{"formula": "Sc2GaAlN4", "sg": "P4/mmm", "xc": "r²SCAN", "ΔEf [eV/atom]": -1.4}
{"formula": "ScAuS2", "sg": "R3m", "xc": "MACE-MPA-0 (machine-learned potential)", "ΔEf [eV/atom]": -1.1}
{"formula": "WTi2SiC4", "sg": "P3m1", "xc": "PET-OMat-S (machine-learned potential)", "ΔEf [eV/atom]": 0.0}
{"formula": "KHF2", "sg": "R-3m", "xc": "RPA@r2SCAN", "ΔEf [eV/atom]": -2.4, "measured": "KHF2 (tetragonal, I4/mcm): formation enthalpy = -920.1 kJ/mol (298 K)"}
{"formula": "TiW2CN2", "sg": "Amm2", "xc": "r²SCAN", "ΔEf [eV/atom]": -0.6}
{"formula": "ScNbMoGa", "sg": "P4mm", "xc": "r2SCAN-L", "ΔEf [eV/atom]": -0.3}
{"formula": "GdCo2IrPt2", "sg": "Imma", "xc": "PBEsol", "ΔEf [eV/atom]": -0.4}
{"formula": "Sc2RuIn", "sg": "P4/mmm", "xc": "HSE06", "ΔEf [eV/atom]": -0.7}